r2SCAN run on SnO2 (P42/mnm) doped on the O site at an atomic ratio S/(S+O) of 2.08% (1.1×10²¹ cm⁻³), periodic array of neutral dopants, at the undoped r2SCAN lattice, site symmetry m, no spin-orbit coupling (remark: not checked against measurements; another form is close in energy, and other methods may prefer it) finished: electron–dopant coupling strength (RMS matrix element × cell volume, Δk = 0.65 Å⁻¹, 1.50 eV from the CB edge) = 19 eV Å³
a mean-field microkinetic model on RPBE//rev-vdW-DF2 (worse than guessing on published processes) run on thermal ALD of ruthenium films on Ru(0001) from RuOF4, with B2H6 as the second reactant, doses: 10 Pa for 2 s then 100 Pa for 10 s, with 5 s purges (remark: this model missed its lab check; self-limited growth, with solid B2O3 favoured) finished: net Ru GPC at 400 °C = 4.2 atoms/nm²
r2SCAN-D4//ωB97X-D3(BJ) run on the gas-phase dissociative ionization e⁻ + SiF2(OEt) → SiF(OEt) + F⁺ + 2 e⁻ (remark: not checked against measurements) finished: thermodynamic threshold energy at 0 K = 22.29 eV
optB88-vdW//r2SCAN+rVV10 run on clean W(110) surface, bis(ethylcyclopentadienyl)ruthenium adsorbed on a full inhibitor layer of (dimethylamino)trimethylsilane (bound by SiMe3(NMe2) → SiC5H14N* + ½ H2; 2.0 per nm²), 1.48 nm² cell (remark: not checked against measurements) finished: molecular adsorption energy (negative if bound) = -0.87 eV
harmonic transition-state theory on RPBE//rev-vdW-DF2 run on reaction CH3N(CH3)CH2C(CH3)(O)O* + O* → CH3N(CH3)CHC(CH3)(O)O* + OH* on the Cu(111) surface finished: log10 of the forward rate constant in site⁻¹ s⁻¹ at 200 °C and unit coverages = 7.5, log10 of the forward rate constant in site⁻¹ s⁻¹ at 300 °C and unit coverages = 8.8, log10 of the forward rate constant in site⁻¹ s⁻¹ at 400 °C and unit coverages = 9.6, log10 of the reverse reaction rate per site in s⁻¹ at unit coverages and 300 °C = 6.6
r2SCAN+rVV10 run on unmodified β-Ga2O3(010) surface, ligand transfer O* + MoF6 → O-MoF5* + F*, which hands F to a top Ga atom (originally bonded to 3 O), 1.37 nm² cell (remark: not checked against measurements; a surface atom is also pulled from its site; the surface is metastable, as it has a lower form) finished: activation energy from the adsorbed state = 0.63 eV
optB88-vdW//r2SCAN+rVV10 run on a-SiO2 (4.1 OH/nm²), WCl5 adsorbed on a full inhibitor layer of (dimethylamino)trimethylsilane (bound by SiMe3(NMe2) + H* → SiC3H9* + C2H7N; 2.8 per nm²), 1.45 nm² cell (remark: not checked against measurements; one patch of a glass that a learned potential made; the slab has a lower form) finished: molecular adsorption energy (negative if bound) = -0.73 eV
rev-vdW-DF2//r2SCAN+rVV10 run on a-Al2O3 (7.2 OH/nm²), MoCl5 adsorbed on a full inhibitor layer of methanesulfonic acid (bound by MeSO3H + OH* → CH3SO3* + H2O; 3.6 per nm²), less one molecule per cell,, 1.11 nm² cell (remark: not checked against measurements; includes a rearrangement of the surface; one patch of a glass that a learned potential made; the adsorbed precursor has a lower state, perhaps behind a barrier; the slab has a lower form) finished: molecular adsorption energy (negative if bound) = -0.91 eV
HSE06 run on germanium (Ge), H_i-V_Ge complex, net spin 1 μB at charge -2 and 0 μB at charge -3 (remark: less sure for a partly filled level) finished: charge-state transition level (-2/-3) referenced to the VBM = 0.60 eV, charge-state transition level (-2/-3) under the CBM = 0.20 eV
PBEsol run on IrAl in Pm-3m, randomly placed Ir vacancies, 2.8 per 100 lattice sites, or 6% of the Ir sites finished: RMS atomic displacement from lattice sites = 0.06 angstrom, largest principal strain against the perfect crystal at equal volume (in any cell, uncertain by up to 2 points) = 0.2 %
LAK on r2SCAN geometries run on amorphous 2:1:1 indium-gallium-zinc oxide, O atom (bonded to 3 In and 1 Zn; 3.73 Å from the defect) at an O vacancy holding one H (charge -1; as H on metal; the missing O was bonded to 2 In and 1 Ga; nearest metals In at 1.9 Å, Ga at 2.1 Å, In at 2.3 Å, Zn at 2.7 Å and Zn at 3.2 Å) (remark: such values missed their lab check; a learned potential made the glass; it may ionize in a larger cell; metals trap two of the electrons, and in HSE06 such forms are almost never as stable as charge +1) finished: ¹⁷O quadrupolar coupling constant C_Q = -2.12 MHz
ωB97X-D3(BJ) run on gaseous Mo(NtBu)2(OH), name: bis(tert-butylimido)(hydroxo)molybdenum finished: vibrational zero-point energy = 7.284 eV
harmonic transition-state theory on r2SCAN+rVV10//rev-vdW-DF2 run on reaction Mo(N(CH3)2)4* → Mo(N(CH3)2)3* + N(CH3)2* on Si-terminated hexagonal MoSi2(10-11) (remark: the same calculation in rev-vdW-DF2 missed its lab check on barriers; the saddle has no imaginary mode on a rigid slab; further bonds break past the saddle) finished: lg(k_fwd/s⁻¹) at 200 °C = 12.1, lg(k_fwd/s⁻¹) at 300 °C = 12.2, lg(k_fwd/s⁻¹) at 400 °C = 12.4, log10 of the reverse reaction rate per site in s⁻¹ at unit coverages and 300 °C = -4.3, log10 of the reactive sticking coefficient at 300 °C = 0.0
scalar-relativistic PBE0 run on single gas-phase pair of neutral B and Zn atoms, lowest electronic state found, relative to the separate atoms (remark: not checked against measurements) finished: interatomic potential energy U(r) at r = 0.1 Å = 10545.9 eV, interatomic potential energy U(r) at r = 0.125 Å = 7328.1 eV, interatomic potential energy U(r) at r = 0.15 Å = 5313.4 eV, interatomic potential energy U(r) at r = 0.2 Å = 3018.4 eV, interatomic potential energy U(r) at r = 0.25 Å = 1856.8 eV, interatomic potential energy U(r) at r = 0.3 Å = 1223.0 eV
r2SCAN run on YPtGe in No. 62, r2SCAN structure, axes b < a < c finished: (ρ₀λ)_a, constant mean free path = 21.0 ×10⁻¹⁶ Ω m², product of bulk resistivity and electron mean free path for current along b, with constant mean free path = 12.0 ×10⁻¹⁶ Ω m², ρ₀λ product along c (constant mean free path approximation) = 24.4 ×10⁻¹⁶ Ω m², resistivity × mean free path (constant MFP, based on direction-averaged conductivity) = 17.5 ×10⁻¹⁶ Ω m²
r2SCAN run on amorphous InGaZnO4, O atom (bonded to 2 In and 1 Ga; 3.77 Å from the defect) at interstitial H (charge +1; as a hydroxyl; nearest metals Ga at 2.4 Å, Zn at 2.5 Å, In at 2.7 Å, Ga at 2.8 Å and In at 3.1 Å) (remark: not checked against measurements; a learned potential made the glass; without the cell's charged background, about 0.2 eV higher per unit of positive charge; with the core hole its sign may differ) finished: initial-state ΔBE(O 1s) vs. the O mean in the defect-free film = -0.14 eV, change in the atom's initial-state O 1s binding energy on introducing the defect = 0.36 eV
r2SCAN ΔSCF on r2SCAN+rVV10 geometries run on clean (100) surface of TiN, N atom (bonded to 2 C and Si, and to Ti of the surface; one of 2 alike) of intact adsorbed SiH(NMe2)3, coverage 0.86 per nm² (remark: not checked against measurements) finished: initial-state part of the N 1s shift (relative to N bonded to 2 C and Si in gaseous SiH(NMe2)3, after adding the adsorbate-free surface's work function) = 0.70 eV
transition-state theory on CCSD(T)//PBE0-D3(BJ) run on gas-phase reaction AsMe3 + H2O → AsMe2(OH) + CH4 (remark: not checked against measurements; the barrier from the reactants' complex may be much higher) finished: common logarithm of the pseudo-unimolecular rate constant in s⁻¹ at 200 °C with the co-reactant at 100 Pa = -26.1, common logarithm of the pseudo-unimolecular rate constant in s⁻¹ at 300 °C with the co-reactant at 100 Pa = -21.0, common logarithm of the pseudo-unimolecular rate constant in s⁻¹ at 400 °C with the co-reactant at 100 Pa = -17.4
DD-RSH-CAM run on h-boron nitride in No. 194, Li_B finished: emission linewidth at 300 K for electron capture by the 0 charge state = 0.71 eV
transition-state theory on rev-vdW-DF2//r2SCAN+rVV10 (no better than guessing on published processes) run on clean Ru(0001) vs. amorphous SiO2 with 4.1 OH/nm², initial uptake of bis(ethylcyclopentadienyl)ruthenium after the inhibitor bis(dimethylamino)dimethylsilane (100 Pa; a full layer wherever it stays), precursor at 10 Pa (remark: this method missed its lab check on sticking probabilities; first steps on ideal surfaces, not a film's selectivity; one patch of a glass that a learned potential made; the slab has a lower form; this approach missed its lab check on selectivity; uptake on Ru(0001) is rough; uptake on SiO2 may be too high) finished: orders of magnitude by which uptake on Ru(0001) is faster than on SiO2 at 150 °C = 30.4, orders of magnitude by which uptake on Ru(0001) is faster than on SiO2 at 250 °C = 24.9
rev-vdW-DF2//r2SCAN+rVV10 run on H-covered Si(111), reaction H* + H* → H2(g) (recombinative desorption) at two neighbouring top atoms (Ge-H and Ge-H), 1.15 nm² cell (remark: not checked against measurements) finished: net reaction energy to the desorbed, separated products = 1.66 eV, energy of reaction to the adsorbed products (desorption not included) = 1.60 eV, E_des of the gaseous product = 0.07 eV
RPBE ΔSCF on r2SCAN+rVV10 geometries run on clean (010)-oriented NiSi surface (Pnma convention, b shorter than a and c), C atom (bonded to O and Co; one of 2 alike) of intact adsorbed Co(CO)3(NO), coverage 0.89 per nm² (remark: its lab check passed, but had no case like this; the thin slab distorts; the surface is metastable, as it has a lower form; partly dissociated, with a bond stretched by over 18%; a bond of the surface opens) finished: C 1s BE (vs. EF, one-point calibration to experiment) = 286.20 eV
B2GP-PLYP-D3(BJ)//ωB97X-D3(BJ) run on gas-phase RuF2(CO)2 fragmenting into RuF(CO)2 and atomic fluorine (remark: not checked against measurements; a ground state's spin is unsure) finished: ΔE_diss(0 K) = 3.17 eV
r2SCAN+rVV10//rev-vdW-DF2 run on CH3CH2CHC surface species on a NbSi2(10-12) slab with silicon termination (remark: the same calculation in rev-vdW-DF2 missed its lab check) finished: formation energy with CH4(g) and H2(g) as reference states = 3.26 eV